Computed values

Compound	Symmetry	Theory	Result
NiRh$_3$	I4/mmm, no. 139	optPBE-vdW	magnetic moment per atom 0.13 Bohr magnetons per atom
Al$_3$RhS$_6$	R$\bar{3}$, no. 148	DFT-HSE06	cell length a 5.983 Å; unit cell dimension c 16.84 Å; crystal density 3.591 g/cm^3; average nearest-neighbor distance ⟨d$_{NN}$⟩ 2.377 Å; smallest interatomic separation 2.373 Å